PBEsol on HSE06 geometries gives a zinc–zirconium defect pair (Zn_Al–Zr_Al) in wurtzite aluminium nitride (space group No. 186) (charge -1, spin 1/2, about Cs symmetry, nucleus: Al with 4 N at 1.86 to 1.91 Å, 3.32 Å from the atom with the most spin, mean of 2 alike) (remark: the isotropic part lacks core polarization) a ²⁷Al Fermi contact coupling A_iso of 12.7 MHz and a ²⁷Al dipolar hyperfine coupling b (A_∥ = a_iso + 2b) of 1.29 MHz.
ωB97X-D3(BJ) predicts that the transition state of the gas-phase ligand exchange SiH(OCH3)3 + SiH4 → SiH2(OCH3)2 + SiH3OCH3 (singlet path) has a modulus of the imaginary frequency ω‡ of 164 cm-1, a Si–Si distance (additional bond between the reactants) of 2.84 Å, a Mayer bond index of the additional Si–Si bond between the reactant fragments of 0.14 and an overall charge on the first reactant's atoms by Hirshfeld (stockholder) partitioning of 0.10 e.
PBEsol ΔSCF on r²SCAN geometries predicts that an added B atom (bonded to 2 Al at 2.12 Å, 3 Ti at 2.23 to 2.41 Å and 1 Hf at 2.58 Å; 0.6 Å outside the electrode's outer plane) at interstitial B (0.6 Å outside the electrode's outer plane) in a stack of monoclinic HfO2(001) film with Ti3AlC(001) top and bottom electrodes (remark: atoms' shifts narrowly missed their lab check; one small model of the interface; the stack's own moments are left out; the oxide's binding energies are probably too high) has a Fermi-level-referenced B 1s binding energy (calibrated with one measured line) of 187.46 eV.
rev-vdW-DF2 predicts that the surface reaction SiH2Cl2* → SiHCl2* + H* over PtSi(011), Si-terminated, axes b < a < c, with a preadsorbed Si density of 15.8 per nm² (slab cell with a surface area of 1.58 nm²) (remark: this method missed its lab check on clean surfaces' barriers; the surface itself rearranges; the layer rearranges into a higher form than its reference, and a lower one may exist; the layer rearranges into a lower form than its reference; an adsorbed state may be short-lived; the search may have missed a lower arrangement of the layer) has a reverse activation energy relative to the separately adsorbed products of 1.76 eV.
HSE06-D3(BJ)//r²SCAN+rVV10 predicts that the reaction H2Se(g) → SeH* + H* (dissociative adsorption) at neighbouring atoms of two dimers in one row (bare Ge and bare Ge) on 2×1-reconstructed clean Ge(001) (in-plane supercell area 2.56 nm²) (remark: not checked against measurements) has an E_ads before reaction (negative = bound) of -0.95 eV and a reaction energy from separated reactants to product of -1.74 eV.
r²SCAN predicts that Sn on Hf's site next to interstitial Cu in monoclinic HfO2 (space group P21/c) (charge +3) (remark: such values missed their lab check, which had only other elements) has a ΔE_B(Hf 4f) w.r.t. perfect bulk (initial-state approx., 1 atom, 2.4 Å from defect center) of 0.71 eV, a ΔE_B(Hf 4f) w.r.t. perfect bulk (initial-state approx., 1 atom, 2.7 Å from defect center) of 0.85 eV and a ΔE_B(Hf 4f) w.r.t. perfect bulk (initial-state approx., 1 atom, 3.8 Å from defect center) of 0.72 eV.
binary-encounter-Bethe (BEB) theory on Hartree-Fock orbitals with an ωB97M-V threshold gives gaseous WF3 (name: tungsten trifluoride) (remark: not checked against measurements; a ground state's spin is unsure) a 10 eV total electron ionisation (EI) cross-section of 0.0986 Å², a 12 eV total electron ionisation (EI) cross-section of 0.356 Å², a 15 eV total electron ionisation (EI) cross-section of 0.793 Å² and a 20 eV total electron ionisation (EI) cross-section of 1.67 Å².
PBEsol on HSE06 geometries predicts that Ga on Zr's site next to Hf on Zr's site in monoclinic ZrO2 (space group P21/c) (charge 0, spin 1/2, about C1 symmetry, nucleus: Zr with 7 O at 2.05 to 2.29 Å, 2.29 Å from the atom with the most spin) (remark: a lower, rearranged state exists; the isotropic part lacks core polarization) has an axial hyperfine parameter b of ⁹¹Zr (defined by A∥ = a + 2b) of 0.41 MHz.
DD-PBE0 on HSE06 geometries predicts that a tin–zinc defect pair (Sn_Ga–Zn_Ga) in InGaZnO4 (indium gallium zinc oxide) (space group No. 10) (Ga and Zn ordered in rows, charge +1, spin 1/2, about C1 symmetry, nucleus: O with 1 Ga at 1.94 Å and 2 Zn at 2.06 to 2.11 Å, with the most spin) has a ¹⁷O hyperfine coupling (A_xx + A_yy + A_zz)/3 of -52.6 MHz, a ¹⁷O anisotropic hfi parameter (A∥ − a)/2 of -121 MHz, a C_Q(¹⁷O) of -12.2 MHz and a Voronoi spin population of the atom of 0.793 electrons.
GGA-PBEsol gives a Σ5 (001) twist bicrystal of bcc Mo with Ag at the interface (GB solute coverage = 1.01 atoms nm⁻²) (remark: the same calculation in r2SCAN missed its lab check) a ΔE_seg of the lowest-energy segregation site vs. the most stable bulk Mo site (negative = favourable) of -0.87 eV.
r²SCAN predicts that an In atom (bonded to 6 O; 3.57 Å from the defect) at an O vacancy holding one H (charge +1; as H on metal; the missing O was bonded to 3 In and 1 Zn; nearest metals Zn at 2.0 Å, In at 2.3 Å, In at 2.4 Å, In at 2.8 Å and In at 2.8 Å) in amorphous 5:1:6 indium-gallium-zinc oxide (remark: not checked against measurements; a learned potential made the glass; without the cell's charged background, about 0.2 eV higher per unit of positive charge; with the core hole its sign may differ) has an initial-state contribution to the In 1s binding energy shift from the average over In atoms in the defect-free film of -0.47 eV and an In 1s binding energy shift in the initial-state approximation, relative to the same atom without the defect of -0.03 eV.
HSE06 on r²SCAN+rVV10 geometries predicts that antipolar orthorhombic Pbca ZrO2 with a strontium cation fraction of 6.25% and a compensating oxygen-vacancy concentration of 3.12% of O sites (in-plane lattice fixed to the polar phase's (001) plane at -2% biaxial strain, most stable orientation of this phase, one Zr30Sr2O62 special quasirandom structure) (remark: not checked against measurements) has a film energy relative to the polar orthorhombic phase (Pca2_1) film of -47.9 meV per formula unit.
HSE06 on r²SCAN geometries gives an In atom (bonded to 5 O at 2.06 to 2.19 Å) in amorphous 10:1:1 indium-gallium-zinc oxide (undefected host, quenched structure no. 6) (remark: such values missed their lab check, which had only other elements; a learned potential made the glass; the sign means little, as η is near 1) a nuclear quadrupole interaction constant C_Q(¹¹⁵In) of 136 MHz.
HSE gives an O atom (bonded to 4 Hf at 2.06 to 2.65 Å; 2.5 Å from the defect's centre; 5.2 Å into the amorphous HfO2 from the interface) at interstitial H (charge +1; 4.0 Å into the amorphous HfO2 from the interface) in a stack of all-amorphous HfO2-on-SiO2 stack (remark: one small model of the interface; includes a wider rearrangement of the stack) an oxygen partial atomic charge (IAO scheme, ground state) of -0.83 e.
LC-ωPBE-D3(BJ)/SMD//B3LYP-D4 gives the aqueous cleavage of the Si-O bond of Si(OH)2-O in the ring Si(OH)2O(SiH2O)2 (a cluster model of strained SiO2) by HF with H3PO4 (3 further explicit waters, etchant at 1 mol/L, its parts already together, associative path) (remark: this method missed its lab check; the change with temperature is unreliable) a log10(k_Eyring/s⁻¹) per bond at 80 °C with 1 mol/L pre-associated etchant of 3.4 and a log10(k_Eyring/s⁻¹) per bond at 160 °C with 1 mol/L pre-associated etchant of 3.2.
HISS gives a Si dangling bond (backed by one Ge, one O and one Si) with added F near the interface of SiO2 on Si0.5Ge0.5(001) strained to Si (0.7 Å into the Si0.5Ge0.5 from interface 2) (remark: one site in one model; the site was built around H, so may be tight; a lower structure may be missing; not checked against measurements) a passivation energy ΔE_pass w.r.t. molecular F2 at E_F − E_VBM = E_g/2 in Si0.5Ge0.5 (< 0 if exothermic) of -5.06 eV and a reaction energy of passivation by HF with 1/2 H2 released (negative if exothermic), E_F at mid-gap of Si0.5Ge0.5 of -2.02 eV.
HSE06 on r²SCAN geometries predicts that BAs (space group F-43m) doped with S to 2.3×10²¹ cm⁻³ (6.25% substitution of As) (neutral dopants in a periodic supercell, undoped r2SCAN lattice parameters, without SOC) (remark: this method missed its lab check) has a calculated band gap change of the undoped host at the same electron concentration in a jellium background of -0.066 eV, an optical mass of the pristine host at the same free-electron density with compensating jellium of 0.386 m₀ and an unscreened plasma frequency of the undoped host with the same number of electrons in a jellium background of 2.86 eV.
r²SCAN gives the (30-31) symmetric tilt boundary about the [1-210] axis in hexagonal close-packed Hf (remark: not checked against measurements) a Griffith work of fracture to the crystal's plain, relaxed surfaces of 3.29 J m⁻² and a work of cohesion of the perfect crystal across the grain-boundary planes of 4.08 J m⁻².
rev-vdW-DF2 predicts that an adatom of In on free-standing monolayer 1T-HfSe2 has a most stable charge state for E_F at midgap of 1 e.
HSE gives an arsenic–gallium defect pair (As_Ga–Ga_As) in cubic gallium monoarsenide (charge +1, spin 1/2, about Cs symmetry, nucleus: As with 4 Ga at 2.45 to 2.46 Å, 3.97 Å from the atom with the most spin, mean of 2 alike) (remark: probably depends on the cell's size; sensitive to the k-mesh; the isotropic part lacks core polarization; in a test radical the isotropic part was over 25% off the all-electron value) a smallest-magnitude principal value of the ⁷⁵As hyperfine tensor of -2.82 MHz, a ⁷⁵As hyperfine principal component A_2 (ordered by magnitude) of -5.17 MHz and a ⁷⁵As principal hyperfine coupling constant of largest magnitude of 22.2 MHz.
r²SCAN gives niobium impurity at the CSL Σ5 (210)[001] symmetric tilt boundary in fcc rhodium (A = 0.81 nm² per solute) (remark: this method missed its lab check) a segregation energy at the most stable site, relative to a substitutional site in bulk Rh (negative = favorable segregation) of -0.11 eV.
r²SCAN+rVV10 predicts that HBr adsorbed on bare α-Al2O3(1-102) (coverage 0.82 per nm², intact) (remark: at best metastable, as a reacted form is lower in r2SCAN+rVV10) has a net Bader charge of the adsorbate of 0.01 e and a vacuum level shift ΔE_vac due to adsorption of -0.40 eV.
PBEsol ΔSCF on HSE06 geometries gives an O atom (bonded to 3 Si at 1.73 to 1.96 Å; 0.4 Å from the defect's centre; 1.1 Å into the 4H-SiC from the interface) at a C vacancy (charge 0; 0.8 Å into the 4H-SiC from the interface) in a stack of SiO2 on 4H-SiC(11-20) (remark: atoms' shifts narrowly missed their lab check; one small model of the interface; atoms move off their sites) an O 1s core-level shift (CLS) referenced to the same atom in the defect-free cell of 0.92 eV, an initial-state O 1s binding energy shift relative to the same atom in the defect-free structure of 1.06 eV and a contribution of final-state screening to the oxygen 1s XPS shift compared with the same atom without the defect of -0.14 eV.
TASK on r²SCAN geometries predicts that 4H-SiC (P63mc) with Cd on 6.25% of the Si sites (3.0×10²¹ cm⁻³) (periodic array of neutral dopants, site beside 4 C (hexagonal), at the undoped r2SCAN lattice, site symmetry 3m, no spin-orbit coupling) (remark: not checked against measurements; another form is close in energy, and other methods may prefer it; the valence band edge is ill-defined) has a calculated mean energy of the lowest majority-spin impurity band in the gap above the valence band edge of 0.26 eV, a calculated bottom of the lowest-lying majority-spin impurity band within the bandgap, relative to the VBM of -0.03 eV, a calculated upper band edge of the lowest majority-channel dopant band within the bandgap, referenced to the VBM of 0.97 eV, an occupancy of the lowest majority-spin impurity band in the band gap of 82 %, a Cd-projected weight of the lowest spin-majority gap impurity band of 21 % and a projection onto Cd's neighbours of the lowest-lying spin-majority in-gap impurity band of 45 %.